Computed values

| compound | space group | case | method | remark | result |
|---|---|---|---|---|---|
| SiO₂(101) (α-cristobalite, 4.9 single silanols/nm²) | - | band of the O-H stretch of OH bonded to Ru (one mode per cell) at the reacting site after the step O-Ru(C5H5)* + H2O + H2O → O-Ru(OH)* + CpH + H2O (earlier: RuCp2 binds at O-H and loses Cp as CpH), 1.6 nm² cell | PBEsol | not checked against measurements; the product may have lower forms | infrared intensity (per cell, field normal to the surface) 8.3 km/mol |
| diamond-cubic germanium | - | bismuth–vacancy pair (E center) (v_{Ge}–Bi_{Ge}), at the measured lattice, charge -2, spin 1/2, about Cs symmetry, nucleus: Ge with 3 Ge at 2.47 to 2.52 Å, with the most spin, mean of 2 alike | PBEsol on HSE06 geometries | probably depends on the cell's size; sensitive to the k-mesh; the isotropic part lacks core polarization | isotropic ⁷³Ge hyperfine coupling a -94.5 MHz; axial ⁷³Ge hyperfine coupling b (A∥ = a + 2b) -4.52 MHz |
| bare Mo(110) | - | band of the skeletal bend at N bonded to two C and two Mo (mixed with the rock of CH3 bonded to N; the higher in wavenumber of 2 such; one mode per cell) at the reacting site after the step SiMe3(NMe2) → SiMe3* + NMe2*, 1.1 nm² cell | PBEsol | such values missed their lab check in r2SCAN+rVV10; the product may have lower forms | harmonic wavenumber 496 cm-1 |
| MgZnO2 | Pmc21 | Ge on Zn's site, an ordered alloy | r2SCAN | this charge state isn't settled | distance from the Ge atom to its nearest neighbour, O (charge +2) 1.78 Å; displacement of the Ge atom from the lattice site (charge +2) 0.01 Å; distance from the Ge atom to its nearest neighbour, O (charge +1) 1.91 Å; displacement of the Ge atom from the lattice site (charge +1) 0.02 Å; distance from the Ge atom to its nearest neighbour, O (charge 0) 1.94 Å; displacement of the Ge atom from the lattice site (charge 0) 0.06 Å |
| gaseous Rh(CH3O)3F3 | - | - | PBE0-D3(BJ)//ωB97X-D3(BJ) | the doublet is spin-contaminated, so the true gap may be twice this | energy of the doublet relative to the quartet 9.3 kJ/mol |
| thermal ALD of RuAl on Al-terminated RuAl(100) using RuF₅ followed by AlH₃(N(CH₃)₃) | - | doses: 10 Pa for 2 s then 100 Pa for 10 s, with 5 s purges | a mean-field microkinetic model on r2SCAN+rVV10//rev-vdW-DF2 (worse than guessing on published processes) | this model missed its lab check; some by-products' volatility is assumed; saturation is unsure, as dense layers rebuild the surface; no growth of RuAl, with solid AlF3 favoured; that may be false, as this functional puts deposition too far uphill; the co-reactant alone keeps depositing its own metal; a gap in growth may be false, as a full layer can jam in the model | net Al growth per cycle (300 °C) 0.00 atoms/nm²; net Ru growth per cycle (300 °C) 0.00 atoms/nm²; net Al growth per cycle (400 °C) -0.0076 atoms/nm²; net Ru growth per cycle (400 °C) 0.00 atoms/nm² |
| amorphous mixed oxide of indium, gallium and zinc in the atomic proportions 3:1:1 | - | O atom (neighbours Ga at 1.92 Å (which has 5 O), In at 2.08 Å (4 O), Zn at 2.09 Å (5 O), In at 2.22 Å (6 O)), defect-free, quenched sample 8, 1 eV broadening, energy scale calibrated to ZnO's measured peak | r2SCAN with a full core hole | such values missed their lab check; a learned potential made the glass | onset of the O K-edge absorption (where the cross-section reaches 0.25 Mb) 532.00 eV; centroid of the O K-edge absorption (over 528 to 548 eV) 538.44 eV; peak energy of the O K-edge absorption (1st of 3 peaks) 535.2 eV; peak energy of the O K-edge absorption (2nd of 3 peaks) 537.4 eV; peak energy of the O K-edge absorption (3rd of 3 peaks) 542.2 eV |
| 1L AlGaSe₃ (α-In₂Se₃ prototype, bottom→top Se-Al-Se-Ga-Se) | - | the polar form is the one with its fourfold metal below, uniform polarization reversal at fixed lattice, starting with the fourfold metal below and sixfold above, s is the path length over all atoms | r2SCAN+rVV10 | not checked against measurements | electrostatic potential step at s = 4.47 Å (vacuum above minus below) 1.75 V |
| Ga on Zr's site in amorphous Ru50Zr50 | - | mean over sites | PBEsol on r2SCAN geometries | not checked against measurements; a learned potential made the glass; only 1 site gave a value | substitution energy (against bulk Ga and bulk Zr) 0.58 eV |
| trisilylamine adsorbed on aminated monoclinic HfO2(001), with 3.8 bridging NH2 and 3.8 bridging OH per nm² | - | coverage 0.95 per nm², intact | r2SCAN+rVV10 | not checked against measurements; the surface is metastable, as it has a lower form | adsorption energy (negative if bound) -0.76 eV |
| the gas-phase ligand exchange BBr3 + Al(CH3)2Cl → BBr2Cl + Al(CH3)2Br | - | - | ωB97M-V//ωB97X-D3(BJ) | not checked against measurements | reaction enthalpy at 298 K -10.7 kJ/mol; Gibbs energy of reaction at 100 °C and 1 bar -13.8 kJ/mol; Gibbs energy of reaction at 200 °C and 1 bar -14.6 kJ/mol; Gibbs energy of reaction at 300 °C and 1 bar -15.5 kJ/mol; Gibbs energy of reaction at 400 °C and 1 bar -16.3 kJ/mol |
| bare TiN(100) surface | - | ordered monolayer of the carboxylic acid C7HF5O2 (R-COOH → RCOO* + ½ H2, R = pentafluorophenyl) | rev-vdW-DF2 | this kind of calculation missed its lab check | packing density with the lowest energy per molecule (out of 2.8, 3.2 and 3.74) 3.74 molecules/nm² |
| 3C-silicon carbide | F4̄3m | yttrium at the silicon position, charge +1, 2 unpaired electrons, no free-carrier scattering, 1e20 defects/cm³ | r2SCAN + T-matrix and Boltzmann transport | this method missed its lab check on dopants that give free carriers; the defect's scattering is probably a little low; leaves out scattering by the defect's spin or reorientation | mean phonon-defect scattering rate (2 THz) 3.6 ns⁻¹; mean phonon-defect scattering rate (3 THz) 270 ns⁻¹; mean phonon-defect scattering rate (4 THz) 520 ns⁻¹; mean phonon-defect scattering rate (6 THz) 74 ns⁻¹; mean phonon-defect scattering rate (8 THz) 110 ns⁻¹; mean phonon-defect scattering rate (12 THz) 100 ns⁻¹ |
| transition state of the gas-phase ligand exchange Mo(N(CH3)2)4 + Si2H6 → MoH(N(CH3)2)3 + CH3N(CH3)SiH2SiH3 | - | triplet path, step 2 of 2 | ωB97X-V | - | Mo-N distance (bond that the reaction breaks) 2.16 Å; Mo-N Mayer bond order (bond that the reaction breaks) 0.44; Si-H distance (bond that the reaction breaks) 1.63 Å; Si-H Mayer bond order (bond that the reaction breaks) 0.59; Mo-H distance (bond that the reaction forms) 1.96 Å; Mo-H Mayer bond order (bond that the reaction forms) 0.32 |
| (0001)-oriented wurtzite Al₀.₆₇Sc₀.₃₃N between shorted (110)-oriented molybdenum electrodes | - | 8 cation planes thick, ordered alloy with zigzag chains of the rarer cation, bcc Mo strained to fit the film, abrupt single-domain model, with Al in place of all the outermost cations at its top interface, polarized away from the top interface | r2SCAN+rVV10 | the same calculation in HSE06 missed its lab check | electron barrier (interface that the polarization points away from) 0.98 eV; electron barrier (interface that the polarization points toward) 1.45 eV; hole barrier (interface that the polarization points away from) 2.40 eV; hole barrier (interface that the polarization points toward) 1.94 eV |
| a Ga vacancy near the interface of SiO2 on the polar faces of GaN | - | 0.6 Å into the GaN from interface 1, the Ga face, (0001), of GaN against SiO2, at a site bonded to 3 N + 1 O | HISS | one site in one model; a metastable level in HSE06; includes a wider rearrangement of the stack; the carrier is trapped on other atoms nearby; not converged with the cell's size; the same calculation in HSE06 missed its lab check | transition level above valence band of GaN (+3/+2) 1.88 eV |
| SiOCN glass (H atomic fraction 11%, model stoichiometry Si₄₀O₄₀N₁₈C₁₀H₁₄) | - | one He atom, at one cell's bottleneck, in a ring of 8 Si, 2 C, 1 N and 5 O atoms, centred 2.14 Å from the nearest atom of the undisturbed glass, closest contact He to H 2.19 Å, at the transition state | r2SCAN+rVV10 | the glass is a bond-switching model | Bader charge of He -0.02 e; largest displacement of an atom of the glass 0.54 Å; strain energy of the glass 0.09 eV |
| C on Si's site with added F near the interface of SiO2 on the polar faces of 4H-SiC | - | 0.8 Å into the 4H-SiC from interface 1, the Si face, (0001), of 4H-SiC against SiO2 | r2SCAN | one site in one model; not checked against measurements | binding energy (positive if bound) relative to interstitial F 7.3 Å into the 4H-SiC (Fermi level at mid-gap of 4H-SiC) 5.39 eV; binding energy (positive if bound) relative to interstitial F 7.3 Å into the 4H-SiC (Fermi level at the CBM of 4H-SiC) 3.86 eV |
| Ti₂AlN | P6₃/mmc | vacancy-mediated osmium diffusion, on Al's site, paired with a vacancy of Al | r2SCAN | not checked against measurements | solute-vacancy binding energy (positive if they attract) 0.10 eV |
| amorphous gallium zinc oxide with an atomic Ga:Zn ratio of 2:1 | - | H atom (of a hydroxyl; nearest O at 0.987 and 1.87 Å; its O has Ga at 1.90 Å (which has 4 O), Zn at 1.98 Å (4 O), Zn at 2.46 Å (3 O)) at interstitial H (charge -1; as a hydroxyl; nearest metals Ga at 2.4 Å, Zn at 2.5 Å, Zn at 2.6 Å, Zn at 2.6 Å and Ga at 2.7 Å) | r2SCAN | such values missed their lab check, which had only other elements; a learned potential made the glass; metals trap two of the electrons; includes a lasting rearrangement of the glass | quadrupole coupling C_Q of ²H 0.227 MHz; field-gradient asymmetry η 0.05 |
| the reactant complex of the gas-phase abstraction Ir(Me-amd)(CO)2 + H → Ir(CH3NC(CH2)NCH3)(CO)2 + H2 | - | doublet; Me-amd: N,N'-dimethylacetamidinate | ωB97X-D3(BJ) | - | C-H distance (bond that the reaction breaks) 1.10 Å; C-H Mayer bond order (bond that the reaction breaks) 0.94; H-H distance (bond that the reaction forms) 4.22 Å; H-H Mayer bond order (bond that the reaction forms) 0.00 |
| HfF₄(100) carrying one additional HfF₄ formula unit | - | reaction Hf* + 4 F* + 2 Si(CH3)3(OCH3)(g) → HfF2(OCH3)2(g) + 2 SiF(CH3)3(g) at the added Hf atom (originally bonded to 6 F), 1.52 nm² cell | RPBE//r2SCAN+rVV10 | r2SCAN+rVV10 missed its lab check on which materials etch | overall reaction energy per atom removed -0.44 eV |
| fcc nickel | - | migration of the Cr_{Ni}–v_{Ni} pair, path: the lowest for long-range travel | PBEsol | a rival form or path lies close; the same calculation in RPBE missed its lab check | lowest principal value of the saddle's elastic dipole less the ground state's orientation average (positive if it expands the crystal) -0.8 eV; middle principal value of the saddle's elastic dipole less the ground state's orientation average (positive if it expands the crystal) -0.4 eV; highest principal value of the saddle's elastic dipole less the ground state's orientation average (positive if it expands the crystal) 8.3 eV |
| an N vacancy near the interface of SiO2 on Si3N4 (model 2) | - | 2.2 Å into the amorphous Si3N4 from interface 2, at a site bonded to 3 Si | HSE06 | one site in one model; not converged with the cell's size; this method missed its lab check | effective correlation energy U (charge +2) -2.11 eV; effective correlation energy U (charge +1) 2.73 eV |
| SiGe (F-43m) with V on 1.56% of the Ge sites (3.7×10²⁰ cm⁻³) | - | ordered alloy, periodic array of neutral dopants, at the undoped r2SCAN lattice, no spin-orbit coupling | TASK on r2SCAN geometries | the same calculation in HSE06 missed its lab check | optical effective mass of the holes 0.363 m_e; unscreened plasma energy 1.18 eV |
| the aqueous cleavage of the B-F bond of [BF3-F]⁻ by water (helped by HF) | - | 3 further explicit waters, etchant at 1 mol/L, direct path with no adduct | ωB97M-V/C-PCM//B3LYP-D4 | this method missed its lab check | Gibbs energy of the reactant complex relative to the separated reactants (25 °C) 28.5 kJ/mol; Gibbs energy of the transition state relative to the separated reactants (B-O forms, B-F breaks and 3 H transfers, 25 °C) 139.8 kJ/mol; Gibbs energy of the product complex relative to the separated reactants (25 °C) 51.1 kJ/mol |
| cassiterite (tin dioxide) | - | gallium–fluorine defect pair (Ga_{Sn}–F_{O}), charge +1, spin 1/2, about Cs symmetry, nucleus: O with 1 Ga at 2.18 Å and 2 Sn at 2.20 to 2.21 Å, with the most spin | DD-PBE0 on HSE06 geometries | - | isotropic ¹⁷O hyperfine coupling a -52.7 MHz; axial ¹⁷O hyperfine coupling b (A∥ = a + 2b) -132 MHz; quadrupole coupling eQVzz/h of ¹⁷O -13.3 MHz; net spin on the atom (in its Voronoi cell) 0.901 electrons |
| amorphous indium zinc oxide with an atomic In:Zn ratio of 1:3 | - | Zn atom (bonded to 4 O; to 5 O without the defect; 2.27 Å from the defect) at interstitial H (charge -1; as a hydroxyl; nearest metals Zn at 2.3 Å, Zn at 2.4 Å, Zn at 2.5 Å, Zn at 2.5 Å and Zn at 2.5 Å) | LAK on r2SCAN geometries | such values missed their lab check; a learned potential made the glass; it may ionize in a larger cell; metals trap two of the electrons, and in HSE06 such forms are almost never as stable as charge +1 | quadrupole coupling C_Q of ⁶⁷Zn 21.5 MHz |
| reaction Ru(dmbd)(CO)₃(a) → Ru(CO)₃(a) + dmbd(a) on Ru(101̄5) | - | dmbd: 2,3-dimethylbutadiene | rev-vdW-DF2 | this method puts whole depositions too far uphill | reaction energy (each species adsorbed separately) -0.94 eV |
| reaction Rh(EtCp)(cod)* → Rh(cyclo[CH2CH2CHCHCH2CHCHCH])(EtCp)* + H* on Rh(211) precovered with 7.9 O per nm² | - | 1.78 nm² cell, cod: 1,5-cyclooctadiene | RPBE//rev-vdW-DF2 | the layer rearranges into a higher form than its reference, and a lower one may exist; the reactant is unbound in this method, so this means little | activation barrier from the adsorbed reactant 2.63 eV |
| wurtzite aluminum nitride | - | iridium at the aluminum position, charge 0, spin 1, about C3v symmetry, nucleus: Al with 4 N at 1.88 to 1.91 Å, 3.21 Å from the atom with the most spin, mean of 3 alike | HSE06 | the isotropic part lacks core polarization | isotropic ²⁷Al hyperfine coupling a 5.69 MHz; axial ²⁷Al hyperfine coupling b (A∥ = a + 2b) 0.57 MHz |
| TiSi | Pnma | free-standing 1.36 nm diameter [010] nanowire, 36 atoms per repeat, as Ti18Si18 | RPBE on rescaled r2SCAN geometries | this method missed its lab check on elements' work functions | work function 3.83 eV |